DFT results

r2SCAN run on amorphous Zr67B19La14 (remark: a learned potential made the glass; this method failed its lab check) finished: combined electronic and vibrational thermal conductivity at 600 K = 9.24 W/(m K)